First-principles data

NbSSe (P-6m2), neutral S on the Se site, 24-atom cell by rev-vdW-DF2 (remark: doubtful) => D(E) averaged from about 0.4 eV below to about 0.4 eV above EF 0.693 states/eV per atom